Relaxed structures from a DFT study of these cases:
- an N vacancy with added F near the interface of Si3N4 on the polar faces of GaN
- an N vacancy near the interface of Si3N4 on the polar faces of GaN

They can include metastable forms and reference structures, such as a clean host or a free molecule. Learned potentials proposed many of the starting structures, and made any amorphous part.

A periodic cell (FGa75H21N145Si50, charge +1, net moment 1 μB), relaxed in HSE06:
292
Lattice="11.4786 0 0 -0.4415 11.4701 0 -0.2932 -0.2245 23.9293" pbc="T T T"
H 7.194 10.312 0.021
N 10.172 1.23 0.454
N 0.004 6.573 0.644
N 9.177 4.391 0.699
N 1.693 0.421 0.849
N 6.999 1.954 0.81
N 3.854 2.716 0.839
N 0.767 3.553 0.845
N 6.129 4.979 0.766
N 10.538 9.615 0.796
N 4.32 11.087 0.796
N 3.045 5.773 0.877
N 8.301 7.35 0.921
N 5.258 8.073 0.898
N 2.159 8.842 0.866
N 7.418 10.395 1.002
Ga 8.739 2.488 1.264
Ga 9.233 10.96 1.313
Ga 0.412 1.667 1.368
Ga 5.701 3.166 1.415
Ga 4.743 6.257 1.419
Ga 1.776 7.017 1.41
Ga 10.119 7.832 1.388
Ga 0.836 10.175 1.398
Ga 6.54 0.266 1.472
Ga 3.379 0.898 1.453
Ga 2.586 4.077 1.472
Ga 10.939 4.831 1.462
Ga 7.842 5.557 1.465
Ga 3.912 9.333 1.499
Ga 6.994 8.608 1.555
N 0.351 1.73 3.339
N 8.79 2.496 3.274
N 10.093 7.836 3.333
N 9.212 10.928 3.292
N 6.529 0.188 3.413
N 3.469 0.941 3.402
N 5.65 3.252 3.37
N 2.563 3.992 3.411
N 10.956 4.811 3.367
N 7.867 5.542 3.38
N 4.804 6.308 3.384
N 1.681 7.076 3.376
N 3.9 9.357 3.415
N 0.804 10.115 3.368
N 6.994 8.603 3.457
Ga 1.676 0.441 3.984
Ga 10.085 1.225 3.987
Ga 7.007 1.989 3.961
Ga 3.895 2.725 4.025
Ga 0.797 3.494 4.006
Ga 9.196 4.256 3.991
Ga 6.093 5.024 4.016
Ga 3.017 5.795 3.989
Ga -0.066 6.587 4.029
Ga 8.336 7.325 4.022
Ga 2.112 8.854 4.023
Ga 10.52 9.64 3.978
Ga 7.452 10.415 4.004
Ga 5.22 8.075 4.052
Ga 4.335 11.149 4.054
N 10.08 1.214 5.947
N 6.994 1.979 5.928
N 9.196 4.266 5.935
N 3.007 5.796 5.948
N 10.511 9.638 5.933
N 1.674 0.448 5.956
N 3.888 2.733 5.975
N 0.794 3.5 5.955
N 6.1 5.026 5.954
N -0.086 6.572 5.97
N 8.324 7.333 5.957
N 5.212 8.086 5.982
N 2.113 8.864 5.967
N 7.443 10.403 5.953
N 4.329 11.149 5.997
Ga 6.549 0.198 6.581
Ga 3.43 0.955 6.607
Ga 0.364 1.721 6.612
Ga 8.752 2.483 6.574
Ga 5.661 3.239 6.577
Ga 2.56 4.015 6.589
Ga 10.96 4.776 6.587
Ga 7.866 5.544 6.562
Ga 4.77 6.291 6.589
Ga 1.694 7.075 6.587
Ga 10.081 7.87 6.596
Ga 6.987 8.615 6.567
Ga 3.878 9.357 6.596
Ga 0.791 10.139 6.605
Ga 9.202 10.903 6.601
N 6.535 0.184 8.544
N 8.744 2.49 8.521
N 5.65 3.236 8.527
N 2.554 4.013 8.546
N 10.964 4.775 8.537
N 7.856 5.556 8.496
N 4.768 6.282 8.532
N 1.69 7.078 8.528
N 10.075 7.897 8.542
N 6.972 8.617 8.506
N 3.868 9.341 8.535
N 3.424 0.954 8.573
N 0.368 1.72 8.585
N 0.79 10.136 8.573
N 9.198 10.904 8.559
Ga 9.175 4.29 9.122
Ga 6.105 5.018 9.149
Ga -0.089 6.59 9.114
Ga 8.302 7.344 9.114
Ga 5.214 8.071 9.126
Ga 4.31 11.119 9.123
Ga 1.668 0.424 9.243
Ga 10.064 1.223 9.179
Ga 6.98 1.977 9.15
Ga 3.881 2.752 9.168
Ga 0.81 3.507 9.224
Ga 2.996 5.796 9.178
Ga 2.106 8.851 9.202
Ga 7.432 10.38 9.164
Ga 10.522 9.668 9.269
N 9.153 4.325 11.049
N -0.118 6.622 11.027
N 8.29 7.366 11.029
N 10.048 1.245 11.118
N 6.978 1.961 11.107
N 3.878 2.745 11.14
N 6.105 4.987 11.102
N 2.987 5.796 11.121
N 5.217 8.042 11.058
N 7.421 10.377 11.131
N 4.269 11.072 11.078
N 0.804 3.521 11.223
N 2.108 8.826 11.156
N 1.685 0.403 11.253
N 10.528 9.733 11.297
Ga 6.485 0.155 11.627
Ga 3.465 0.944 11.623
Ga 10.916 4.854 11.626
Ga 8.748 2.549 11.695
Ga 5.661 3.216 11.731
Ga 7.836 5.617 11.723
Ga 4.771 6.26 11.714
Ga 1.624 7.03 11.749
Ga 10.033 7.892 11.703
Ga 6.957 8.58 11.71
Ga 3.894 9.258 11.721
Ga 0.327 1.709 11.831
Ga 9.117 10.999 11.841
Ga 2.579 4.054 11.886
Ga 0.884 10.069 12.022
H 3.846 1.162 13.444
H 0.225 1.48 13.376
N 6.144 0.07 13.462
N 10.716 5.172 13.549
N 8.878 2.917 13.561
N 4.985 6.122 13.618
N 1.312 7.066 13.645
N 9.902 7.818 13.593
N 6.912 8.306 13.612
N 2.974 4.228 13.748
N 8.021 5.764 13.651
N 3.988 8.681 13.679
N 5.54 3.08 13.792
N 9.038 0.017 13.856
H -0.073 4.532 13.966
N 1.479 9.732 13.961
H 6.518 3.203 14.07
Si 9.089 4.55 14.079
H 4.132 9.593 14.129
Si -0.31 6.824 14.177
Si 8.319 7.421 14.167
Si 5.411 7.651 14.238
Si 5.188 1.256 14.276
Si 4.571 4.626 14.305
H 0.426 2.635 14.38
Si 2.32 8.248 14.386
H 9.292 10.964 14.437
Si 6.972 11.183 14.521
Si 8.886 1.682 14.733
N 0.553 3.368 15.081
Si 2.172 3.869 15.197
N 7.334 1.323 15.389
Si 0.856 10.391 15.354
N 1.59 0.598 15.597
N 9.197 4.274 15.743
N 10.619 10.619 15.701
N 4.735 0.537 15.818
N 3.303 2.67 15.798
N 10.171 1.799 15.886
N 11.007 6.774 15.909
N 5.528 7.862 15.941
N 8.361 7.877 15.871
N 4.744 4.74 16.041
N 2.721 7.901 16.026
N 6.745 10.384 15.976
Si 10.634 3.426 16.128
Si -0.047 0.751 16.285
Si 3.076 1.091 16.279
N 1.984 5.193 16.324
H 9.069 5.066 16.357
Si 6.937 8.739 16.446
Si 6.445 0.517 16.666
Si 4.506 3.244 16.878
Si 9.739 7.596 16.856
Si 0.494 5.727 16.975
Si 4.136 8.002 16.961
N 1.1 9.666 16.97
Si 3.486 5.342 17.144
Si -0.486 10.164 17.331
N -0.359 4.215 17.539
N 5.752 2.185 17.573
H 6.583 2.777 17.662
Si 1.79 8.301 17.743
F 4.416 9.418 17.685
N 2.729 1.287 17.942
H 6.902 6.082 17.861
N -0.12 0.308 18.016
N 10.157 8.915 18.003
N 9.489 6.423 18.065
N 4.084 6.626 18.072
N 3.553 3.941 18.151
N 7.099 8.849 18.16
N 7.108 0.323 18.296
N 0.742 6.895 18.251
H 2.371 0.475 18.425
Si 8.031 6.034 18.81
Si 2.738 2.686 18.931
Si 7.452 10.397 18.907
Si 10.156 3.965 19.007
N 9.759 2.282 19.123
H 8.748 2.245 19.163
Si 10.775 6.642 19.219
Si 5.96 1.242 19.253
Si 10.421 0.722 19.43
N 8.436 4.469 19.379
N 9.037 10.709 19.574
Si 6.561 8.169 19.695
N 1.952 8.729 19.681
Si 10.146 9.325 19.748
Si 4.326 6.311 19.779
N -0.354 5.114 19.929
N 5.038 -0.092 19.976
N 1.385 3.045 19.975
N 3.903 2.263 20.103
N 5.459 4.937 20.16
N 7.598 6.928 20.232
N 4.942 7.944 20.243
N 6.446 2.549 20.312
N 10.096 7.739 20.34
N 6.69 9.784 20.334
Si 7.153 4.117 20.45
N 2.612 5.905 20.439
N 2.179 0.327 20.531
Si 1.178 4.674 20.627
Si 4.929 3.393 20.744
Si 1.832 7.389 20.666
Si 1.674 10.085 20.722
Si 3.821 0.713 20.822
Si 4.843 9.741 20.834
N -0.069 9.942 20.796
Si 1.175 1.624 21.069
N 11.033 0.984 21.16
H -0.43 10.806 21.214
Si 8.816 7.375 21.447
N 3.188 9.901 21.732
H 0.207 8.301 21.854
Si 7.345 10.101 21.92
N 0.748 7.439 21.996
N 8.405 0.298 22.165
N 7.375 4.328 22.184
N 0.757 4.826 22.326
N 8.336 8.771 22.271
N 4.541 3.641 22.398
N 9.577 6.005 22.38
N 5.594 10.138 22.427
N 4.133 0.946 22.486
Si 9.839 1.268 22.525
N 1.715 2.32 22.549
N 10.134 3.04 22.536
H 7.619 0.799 22.594
H 5.493 6.124 22.567
Si -0.188 6.188 22.8
Si 8.978 4.387 22.861
Si 5.795 4.731 22.952
Si 4.113 10.835 22.989
Si 3.462 2.409 23.051
Si 0.396 3.345 23.056
H 10.159 9.365 23.707
H 7.978 7.264 23.84
H 5.002 7.901 23.81
H 1.904 8.596 23.777

A periodic cell (FGa75H21N145Si50), relaxed in HSE06:
292
Lattice="11.4786 0 0 -0.4415 11.4701 0 -0.2932 -0.2245 23.9293" pbc="T T T"
H 7.179 10.322 0.045
N 10.171 1.229 0.456
N 0.024 6.619 0.549
N 9.182 4.396 0.693
N 7 1.961 0.82
N 0.764 3.561 0.842
N 6.127 4.981 0.765
N 2.169 8.857 0.839
N 10.541 9.631 0.787
N 4.318 11.097 0.819
N 1.693 0.431 0.863
N 3.846 2.721 0.854
N 3.053 5.776 0.884
N 8.303 7.354 0.926
N 5.263 8.078 0.904
N 7.417 10.404 1.022
Ga 8.746 2.494 1.258
Ga 10.131 7.836 1.348
Ga 9.233 10.967 1.313
Ga 0.407 1.677 1.367
Ga 5.698 3.172 1.415
Ga 10.95 4.869 1.419
Ga 4.749 6.262 1.417
Ga 1.776 7.029 1.364
Ga 0.841 10.18 1.39
Ga 6.539 0.276 1.483
Ga 3.378 0.906 1.465
Ga 2.58 4.085 1.47
Ga 7.845 5.56 1.452
Ga 3.916 9.336 1.502
Ga 7 8.613 1.56
N 0.351 1.738 3.34
N 8.795 2.501 3.274
N 10.961 4.828 3.337
N 1.683 7.087 3.349
N 10.1 7.842 3.309
N 9.216 10.934 3.294
N 6.532 0.196 3.424
N 3.471 0.948 3.413
N 5.652 3.258 3.373
N 2.564 3.998 3.41
N 7.87 5.546 3.372
N 4.81 6.314 3.385
N 3.904 9.362 3.419
N 0.809 10.12 3.363
N 6.999 8.609 3.463
Ga 1.676 0.448 3.983
Ga 10.087 1.231 3.989
Ga 7.011 1.998 3.963
Ga 3.897 2.734 4.027
Ga 0.795 3.507 3.995
Ga 9.205 4.266 3.977
Ga 6.1 5.029 4.015
Ga 3.017 5.805 3.973
Ga -0.061 6.597 4.012
Ga 8.346 7.329 4.01
Ga 2.114 8.857 4.016
Ga 10.523 9.642 3.969
Ga 7.456 10.421 4.007
Ga 5.226 8.08 4.053
Ga 4.338 11.155 4.058
N 7 1.986 5.932
N 0.796 3.506 5.947
N 9.202 4.271 5.925
N 3.01 5.801 5.936
N 8.331 7.335 5.948
N 10.514 9.641 5.926
N 1.677 0.453 5.956
N 10.083 1.217 5.951
N 3.893 2.74 5.977
N 6.108 5.029 5.953
N -0.082 6.576 5.957
N 5.22 8.09 5.983
N 2.118 8.868 5.962
N 7.449 10.407 5.955
N 4.334 11.156 6
Ga 6.558 0.203 6.585
Ga 3.434 0.962 6.609
Ga 0.367 1.729 6.613
Ga 8.757 2.491 6.578
Ga 5.666 3.244 6.582
Ga 2.562 4.022 6.586
Ga 10.963 4.78 6.583
Ga 7.875 5.549 6.562
Ga 4.774 6.293 6.583
Ga 1.697 7.076 6.58
Ga 10.085 7.873 6.592
Ga 6.998 8.617 6.567
Ga 3.884 9.361 6.593
Ga 0.792 10.143 6.601
Ga 9.209 10.905 6.607
N 6.547 0.189 8.546
N 8.75 2.494 8.525
N 5.655 3.239 8.533
N 2.557 4.016 8.543
N 10.966 4.773 8.531
N 7.866 5.559 8.498
N 4.775 6.281 8.523
N 1.691 7.074 8.518
N 10.079 7.9 8.537
N 6.989 8.62 8.505
N 3.88 9.346 8.528
N 3.43 0.96 8.573
N 0.373 1.726 8.585
N 0.792 10.138 8.566
N 9.206 10.904 8.566
Ga 9.182 4.293 9.137
Ga -0.092 6.587 9.108
Ga 8.312 7.346 9.133
Ga 5.229 8.07 9.114
Ga 4.321 11.126 9.123
Ga 1.673 0.426 9.241
Ga 10.07 1.224 9.187
Ga 6.987 1.981 9.162
Ga 3.884 2.76 9.177
Ga 0.814 3.513 9.234
Ga 6.114 5.022 9.155
Ga 3.004 5.798 9.177
Ga 2.112 8.851 9.184
Ga 7.439 10.382 9.179
Ga 10.529 9.663 9.283
N -0.133 6.611 11.013
N 8.304 7.364 11.048
N 5.241 8.039 11.034
N 10.055 1.24 11.123
N 6.986 1.969 11.116
N 9.16 4.323 11.063
N 6.116 4.99 11.103
N 2.997 5.799 11.116
N 2.121 8.821 11.12
N 7.426 10.38 11.148
N 4.284 11.085 11.074
N 1.692 0.401 11.243
N 3.878 2.755 11.152
N 0.808 3.526 11.232
N 10.538 9.723 11.311
Ga 3.469 0.947 11.617
Ga 6.492 0.165 11.652
Ga 8.76 2.546 11.714
Ga 5.666 3.225 11.745
Ga 10.919 4.857 11.657
Ga 4.784 6.271 11.716
Ga 1.61 7.028 11.713
Ga 10.046 7.882 11.748
Ga 6.966 8.576 11.733
Ga 3.912 9.259 11.685
Ga 0.337 1.707 11.837
Ga 7.842 5.615 11.753
Ga 2.579 4.071 11.914
Ga 9.128 10.995 11.859
Ga 0.912 10.057 12.02
H 3.821 1.168 13.446
H 0.243 1.471 13.379
N 6.154 0.13 13.49
N 8.919 2.9 13.577
N 10.724 5.16 13.585
N 5.017 6.138 13.61
N 1.265 7.069 13.579
N 9.908 7.791 13.64
N 6.922 8.298 13.631
N 4.028 8.711 13.586
N 8.03 5.743 13.682
N 5.524 3.102 13.794
N 2.948 4.286 13.779
N 9.05 0.011 13.879
N 1.558 9.716 13.903
H -0.069 4.511 13.999
H 6.5 3.218 14.085
Si 9.106 4.531 14.11
H 4.11 9.616 14.06
Si -0.293 6.808 14.237
Si 8.317 7.409 14.204
Si 5.146 1.29 14.285
Si 4.557 4.668 14.319
Si 5.39 7.682 14.25
Si 2.371 8.165 14.312
H 0.446 2.608 14.427
H 9.288 10.93 14.446
Si 6.974 11.227 14.556
Si 8.931 1.681 14.769
N 0.559 3.36 15.107
Si 2.16 3.894 15.241
Si 0.957 10.395 15.291
N 7.386 1.351 15.436
N 1.616 0.612 15.55
N 2.91 7.546 15.723
N 10.727 10.533 15.7
N 4.741 0.584 15.84
N 3.34 2.698 15.769
N 9.216 4.226 15.768
N 10.219 1.755 15.924
N 8.368 7.88 15.905
N 4.747 4.765 16.047
N -0.435 6.759 16.002
N 5.538 7.929 15.962
N 6.754 10.415 16.005
Si 10.666 3.4 16.179
Si -0.012 0.675 16.3
Si 3.058 1.141 16.293
H 9.067 5 16.402
N 1.929 5.135 16.448
Si 6.947 8.764 16.461
Si 6.461 0.571 16.698
Si 4.53 3.26 16.88
Si 9.746 7.568 16.896
Si 4.052 7.891 16.863
N 1.304 9.659 16.873
Si 0.494 5.746 17.147
Si 3.472 5.344 17.153
Si -0.302 10.052 17.308
N 5.771 2.188 17.593
N 11.078 4.193 17.611
H 6.58 2.8 17.741
H 6.802 6.055 17.841
N 2.527 1.438 17.892
Si 2.623 9.297 17.899
N -0.054 0.196 18.025
N 10.263 8.864 17.987
N 9.395 6.393 18.086
N 4.056 6.609 18.085
F 3.33 10.726 18.082
N 3.604 3.941 18.16
N 7.039 8.861 18.177
N 7.112 0.323 18.339
H 2.074 0.662 18.35
N 0.615 6.736 18.598
H 8.774 2.05 18.765
Si 7.926 5.977 18.79
Si 2.717 2.741 18.939
Si 7.437 10.381 18.948
Si 10.078 3.862 19.039
N 9.724 2.168 19.103
Si 5.975 1.223 19.318
N 8.347 4.398 19.33
Si 10.444 0.64 19.423
Si 10.572 6.488 19.361
N 2.092 8.841 19.522
N 9.041 10.649 19.57
Si 6.508 8.144 19.701
Si 10.144 9.268 19.692
Si 4.259 6.276 19.789
N 1.364 3.029 19.992
Si 1.588 7.24 19.987
N 5.103 -0.081 20.103
N 3.874 2.245 20.1
N 10.936 4.952 20.074
N 5.427 4.917 20.189
N 7.499 6.861 20.234
N 4.891 7.948 20.241
N 2.563 5.837 20.29
N 9.918 7.732 20.337
N 6.41 2.531 20.368
N 6.684 9.746 20.37
N 2.183 0.297 20.544
Si 7.111 4.095 20.464
Si 1.134 4.647 20.621
N -0.031 9.865 20.724
Si 1.715 10.049 20.726
Si 3.816 0.709 20.846
Si 4.891 3.378 20.757
Si 4.831 9.711 20.891
Si 1.175 1.596 21.071
N 11.037 0.935 21.155
H -0.408 10.695 21.192
Si 8.703 7.343 21.473
H 0.163 8.2 21.549
N 0.699 7.333 21.596
N 3.182 9.893 21.765
Si 7.311 10.063 21.96
N 8.404 0.257 22.181
N 7.361 4.318 22.193
N 0.771 4.81 22.329
N 4.509 3.639 22.413
N 9.545 5.996 22.37
N 8.233 8.702 22.353
N 4.11 0.946 22.516
Si 9.837 1.246 22.511
N 10.125 3.017 22.536
N 5.579 10.116 22.479
H 7.62 0.772 22.594
N 1.697 2.296 22.56
H 5.477 6.124 22.572
Si -0.173 6.21 22.657
Si 8.973 4.38 22.851
Si 5.777 4.728 22.946
Si 4.097 10.838 23.01
Si 3.438 2.407 23.066
Si 0.386 3.338 23.05
H 1.938 8.632 23.749
H 10.176 9.385 23.698
H 7.964 7.302 23.847
H 5.007 7.913 23.816

A periodic cell (Ga75H21N146Si50), relaxed in r2SCAN:
292
Lattice="11.4786 0 0 -0.4415 11.4701 0 -0.2932 -0.2245 23.9293" pbc="T T T"
H 7.223 10.297 0.027
N 10.156 1.216 0.453
N 0.024 6.602 0.55
N 9.175 4.385 0.693
N 1.683 0.419 0.843
N 6.989 1.951 0.8
N 3.833 2.701 0.842
N 0.758 3.547 0.834
N 6.126 4.968 0.769
N 2.162 8.841 0.83
N 10.535 9.618 0.779
N 4.302 11.075 0.79
N 3.051 5.763 0.865
N 8.299 7.342 0.926
N 5.259 8.065 0.892
N 7.412 10.392 1.014
Ga 8.735 2.485 1.253
Ga 10.13 7.823 1.343
Ga 9.229 10.957 1.312
Ga 0.399 1.665 1.359
Ga 5.686 3.159 1.406
Ga 10.945 4.855 1.418
Ga 4.746 6.25 1.41
Ga 1.775 7.014 1.36
Ga 0.837 10.168 1.38
Ga 6.524 0.261 1.453
Ga 3.371 0.888 1.451
Ga 2.577 4.072 1.461
Ga 7.841 5.549 1.458
Ga 3.911 9.323 1.491
Ga 6.994 8.602 1.554
N 0.353 1.734 3.337
N 8.792 2.497 3.272
N 10.963 4.822 3.34
N 1.687 7.081 3.349
N 10.102 7.838 3.308
N 9.217 10.928 3.294
N 6.529 0.189 3.406
N 3.469 0.941 3.405
N 5.649 3.253 3.368
N 2.564 3.995 3.407
N 7.871 5.542 3.379
N 4.809 6.31 3.382
N 3.904 9.355 3.411
N 0.811 10.115 3.357
N 6.998 8.604 3.46
Ga 1.677 0.442 3.982
Ga 10.088 1.229 3.986
Ga 7.008 1.991 3.955
Ga 3.895 2.728 4.023
Ga 0.798 3.502 3.996
Ga 9.207 4.261 3.978
Ga 6.098 5.025 4.015
Ga 3.019 5.801 3.978
Ga -0.057 6.593 4.013
Ga 8.348 7.328 4.011
Ga 2.115 8.853 4.016
Ga 10.528 9.637 3.97
Ga 7.454 10.419 4
Ga 5.225 8.076 4.051
Ga 4.338 11.149 4.051
N 7.004 1.988 5.928
N 9.211 4.276 5.93
N 3.017 5.806 5.945
N 10.527 9.643 5.932
N 1.683 0.455 5.958
N 10.092 1.223 5.951
N 3.896 2.743 5.976
N 0.804 3.51 5.954
N 6.112 5.035 5.958
N -0.071 6.58 5.962
N 8.341 7.342 5.953
N 5.223 8.094 5.985
N 2.124 8.872 5.966
N 7.454 10.411 5.954
N 4.338 11.157 5.997
Ga 6.559 0.207 6.584
Ga 3.44 0.965 6.611
Ga 0.377 1.731 6.619
Ga 8.763 2.494 6.575
Ga 5.669 3.248 6.581
Ga 2.57 4.027 6.594
Ga 10.974 4.788 6.591
Ga 7.882 5.553 6.561
Ga 4.779 6.3 6.595
Ga 1.706 7.084 6.593
Ga 10.099 7.876 6.599
Ga 7.001 8.62 6.567
Ga 3.889 9.365 6.602
Ga 0.806 10.148 6.616
Ga 9.218 10.911 6.6
N 6.549 0.197 8.548
N 8.761 2.506 8.526
N 5.663 3.251 8.533
N 10.985 4.794 8.546
N 7.878 5.571 8.5
N 4.784 6.297 8.542
N 1.71 7.093 8.536
N 6.994 8.626 8.511
N 3.886 9.354 8.541
N 3.44 0.973 8.573
N 0.389 1.735 8.597
N 2.571 4.03 8.555
N 10.104 7.909 8.55
N 0.816 10.152 8.591
N 9.223 10.917 8.561
Ga 9.198 4.306 9.135
Ga -0.061 6.605 9.141
Ga 8.331 7.359 9.125
Ga 5.233 8.088 9.14
Ga 4.316 11.137 9.138
Ga 10.084 1.238 9.187
Ga 6.995 1.991 9.156
Ga 3.894 2.766 9.191
Ga 0.829 3.524 9.242
Ga 6.125 5.034 9.153
Ga 3.012 5.811 9.2
Ga 2.13 8.862 9.226
Ga 7.454 10.394 9.159
Ga 1.697 0.444 9.274
Ga 10.547 9.681 9.283
N 8.338 7.388 11.042
N 10.066 1.266 11.127
N 6.993 1.978 11.114
N 9.183 4.346 11.064
N 6.135 5.012 11.103
N 3.008 5.817 11.145
N -0.073 6.64 11.06
N 5.246 8.065 11.076
N 7.453 10.394 11.12
N 4.279 11.093 11.08
N 3.893 2.775 11.157
N 0.824 3.542 11.242
N 2.142 8.839 11.181
N 1.719 0.433 11.283
N 10.561 9.749 11.316
Ga 6.502 0.161 11.613
Ga 3.505 0.974 11.732
Ga 8.762 2.569 11.706
Ga 5.678 3.243 11.74
Ga 10.945 4.877 11.663
Ga 7.863 5.641 11.733
Ga 4.796 6.278 11.723
Ga 10.084 7.906 11.746
Ga 6.996 8.602 11.708
Ga 1.662 7.056 11.821
Ga 3.926 9.285 11.766
Ga 9.144 11.015 11.844
Ga 0.348 1.73 11.855
Ga 2.597 4.076 11.924
Ga 0.928 10.094 12.043
N 6.171 0.009 13.438
H 3.961 1.185 13.417
H 0.197 1.531 13.39
N 8.843 2.942 13.579
N 10.743 5.189 13.591
N 5.02 6.14 13.623
N 9.98 7.828 13.641
N 6.973 8.36 13.616
N 8.049 5.807 13.656
N 1.373 7.103 13.73
N 4.036 8.701 13.734
N 5.577 3.133 13.79
N 2.959 4.29 13.793
N 9.048 0.02 13.873
H 6.551 3.325 14.048
H -0.063 4.526 14.01
N 1.543 9.786 13.968
Si 9.094 4.578 14.102
Si 8.381 7.458 14.187
Si 5.474 7.663 14.237
H 4.195 9.618 14.177
Si 5.376 1.282 14.328
Si 4.575 4.657 14.334
Si -0.243 6.83 14.274
H 0.435 2.654 14.439
Si 2.369 8.296 14.504
H 9.326 10.986 14.451
Si 6.988 11.09 14.496
Si 8.829 1.687 14.732
N 0.534 3.4 15.134
N 7.218 1.301 15.333
Si 2.157 3.911 15.254
Si 0.875 10.537 15.287
N 1.523 0.752 15.507
N 10.644 10.624 15.699
N 4.712 0.54 15.786
N 3.306 2.706 15.804
N 9.175 4.309 15.766
N 10.099 1.817 15.903
N 5.661 7.789 15.931
N 8.44 7.905 15.882
N -0.403 6.774 16.022
N 6.771 10.36 15.988
N 4.759 4.755 16.066
N 2.788 7.998 16.149
Si 3.045 1.124 16.237
Si 10.603 3.447 16.169
Si -0.1 0.776 16.295
H 9.055 5.106 16.381
N 1.976 5.218 16.423
Si 7.009 8.718 16.468
Si 6.386 0.443 16.681
Si 4.514 3.243 16.894
Si 9.783 7.59 16.911
N 1.251 9.959 16.92
Si 4.331 8.003 16.983
Si 3.503 5.345 17.202
Si 0.511 5.737 17.157
Si -0.384 10.173 17.325
N 5.744 2.152 17.58
N 11.068 4.183 17.608
H 6.587 2.732 17.667
Si 2.489 9.13 17.684
H 6.797 6.05 17.818
N 4.128 9.449 17.812
N 2.712 1.285 17.912
N -0.147 0.306 18.018
N 10.29 8.898 17.986
N 9.387 6.411 18.079
N 4.118 6.619 18.099
N 3.562 3.913 18.166
N 7.112 8.793 18.175
N 7.117 0.286 18.296
H 2.334 0.478 18.385
N 0.596 6.7 18.599
H 8.683 2.084 18.838
Si 7.913 5.983 18.774
Si 2.699 2.673 18.924
Si 7.432 10.344 18.923
Si 10.046 3.857 19.042
N 9.644 2.182 19.144
Si 5.976 1.194 19.272
N 8.321 4.4 19.305
Si 10.377 0.663 19.441
Si 10.553 6.473 19.364
N 1.971 8.805 19.416
N 9.021 10.639 19.571
Si 6.491 8.118 19.708
Si 10.137 9.266 19.705
Si 4.266 6.268 19.818
N 1.3 2.988 19.93
N 5.031 -0.072 20.008
Si 1.571 7.225 19.982
N 10.906 4.937 20.077
N 3.788 2.273 20.165
N 5.418 4.89 20.181
N 7.493 6.842 20.233
N 6.386 2.501 20.339
N 2.551 5.814 20.27
N 9.909 7.724 20.332
N 4.901 7.885 20.312
N 6.643 9.742 20.328
Si 7.092 4.072 20.444
N 2.148 0.28 20.498
Si 1.115 4.612 20.597
Si 1.684 10.022 20.642
N -0.056 9.859 20.738
Si 3.778 0.702 20.82
Si 4.872 3.361 20.759
Si 4.775 9.695 20.792
Si 1.142 1.573 21.043
N 11 0.926 21.153
H -0.422 10.687 21.22
Si 8.689 7.337 21.471
N 0.698 7.322 21.607
H 0.176 8.2 21.574
N 3.142 9.866 21.688
Si 7.257 10.058 21.93
N 8.364 0.257 22.163
N 7.354 4.29 22.181
N 0.761 4.79 22.312
N 8.2 8.707 22.329
N 4.516 3.617 22.423
N 9.535 5.992 22.373
N 5.53 10.106 22.417
N 4.077 0.913 22.494
Si 9.805 1.237 22.505
N 1.677 2.277 22.531
N 10.108 3.008 22.532
H 7.578 0.777 22.573
H 5.483 6.106 22.571
Si -0.174 6.197 22.656
Si 8.961 4.37 22.844
Si 5.778 4.71 22.949
Si 3.425 2.385 23.048
Si 0.375 3.32 23.039
Si 4.06 10.799 22.967
H 1.927 8.612 23.737
H 10.173 9.378 23.687
H 7.953 7.278 23.844
H 5.005 7.901 23.802
